At the r2SCAN ΔSCF on r2SCAN+rVV10 geometries level, a surface Zn atom (bonded to 4 O; 2.5 Å below the adsorbate-free surface's top heavy atom) beside intact adsorbed InCl3 on amorphous InGaZnO4 with 6.9 OH groups/nm² (coverage 0.86 × 10¹⁴ cm⁻²) (remark: its lab check passed, but had no case like this; one small patch, and a learned potential made the glass; the surface is metastable, as it has a lower form; partly dissociated, with a bond stretched by over 18%; a bond of the surface opens) shows a Zn 2p3/2 BE shift from the substrate signal of 0.18 eV, an initial-state Zn 2p3/2 chemical shift referenced to the substrate signal of 0.05 eV and a final-state term of ΔEB(Zn 2p3/2) relative to the substrate peak of 0.13 eV. At the HSE06-D3(BJ)//r2SCAN+rVV10 level, the reaction O-SiH3* + H2O → O-SiH2(OH)* + H2 (co-reactant's ligand exchange; following O-H* + SiH3(NiPr2) → O-SiH3* + HNiPr2; the grafted Si is bonded to one O of the surface) on amorphous SiO2 with 4.1 OH/nm² (lateral cell area of 1.45 nm²) (remark: r2SCAN+rVV10 missed its lab check on barriers; one patch of a glass that a learned potential made) shows a surface reaction barrier from the adsorbed reactant, E_act of 1.21 eV, an apparent activation energy (TS relative to the separated reactants) of 0.58 eV and a reverse reaction barrier relative to the adsorbed product state of 1.79 eV.